{"formula": "near-interface V_Ge in a SiO2/Si0.5Ge0.5(001) stack (Si0.5Ge0.5 strained to the Si lattice)", "case": "4.9 Å deep in Si0.5Ge0.5 from interface 1, site coordinated by 2 Ge and 2 Si", "xc": "HISS", "remark": "one site in one model; shallow levels aren't counted; the defect moves or rebonds away from this site; its rebonding leaves an atom further out short of a bond", "equilibrium trap charge state with the Fermi level at Ev of Si0.5Ge0.5 [e]": 0.00, "favored charge state under n-type-limit conditions, EF = EC of Si0.5Ge0.5 [e]": -2}